{"formula": "orthorhombic Ti3Rh6In2Sn", "sg": "Immm", "xc": "MACE-MPA-0 (machine-learned potential)", "volume [Å³/atom]": 16}